HSE06 run on YCoGe2 [Cmcm], (001) surface, 6.1 Å film finished: mean density of states in a window of roughly ±0.2 eV centred on E_F = 0.347 states/eV per atom
HSEsol run on GaNiYb [Pnma, no. 62], (001) face, d_slab = 14.7 Å finished: mean density of states in a window of roughly ±0.2 eV centred on E_F = 0.503 states/eV per atom
r2SCAN run on Co2PdAl3 [P4/mmm], (110) surface, 5.9 Å film finished: mean density of states in a window of roughly ±0.2 eV centred on E_F = 0.431 states/eV per atom, spin polarization P close to the Fermi level = 5.28 %, maximum local spin moment = 1.157 μ_B
r2SCAN run on HfZr3N2 [Amm2] finished: mean density of states in a window of roughly ±0.2 eV centred on E_F = 0.425 states/eV per atom
MS-PBEl run on Co2IrPt [P4/nmm, no. 129], (100) face, d_slab = 7.4 Å finished: mean density of states in a window of roughly ±0.2 eV centred on E_F = 1.135 states/eV per atom, spin polarization P close to the Fermi level = -16.18 %, maximum local spin moment = 2.066 μ_B
r2SCAN run on La2BiS [R-3m] finished: mean density of states in a window of roughly ±0.2 eV centred on E_F = 0.488 states/eV per atom, average Fermi velocity = 4.622 10⁵ m/s
HSE06 run on Zr2Ni2Sb [P4/mbm] finished: mean density of states in a window of roughly ±0.2 eV centred on E_F = 0.313 states/eV per atom
PBEsol run on Sc6IrCo5 [Cmmm], (010) surface, 13.1 Å film finished: mean density of states in a window of roughly ±0.2 eV centred on E_F = 0.759 states/eV per atom, maximum local spin moment = 0.000 μ_B
r2SCAN run on Ag2ScZn [P4mm, no. 99], (110) face, d_slab = 11.7 Å finished: mean density of states in a window of roughly ±0.2 eV centred on E_F = 0.553 states/eV per atom
vdW-DF-cx run on BaRu2O6 [Pbam], (100) surface, 9.0 Å film finished: mean density of states in a window of roughly ±0.2 eV centred on E_F = 0.559 states/eV per atom
HSE06 run on As2TiZr [P-3m1, no. 164], (11-20) face, d_slab = 7.4 Å finished: mean density of states in a window of roughly ±0.2 eV centred on E_F = 0.523 states/eV per atom
HISS run on Y2Sc4Sn3O2 [I4/mmm], (101) surface, 8.5 Å film finished: mean density of states in a window of roughly ±0.2 eV centred on E_F = 0.288 states/eV per atom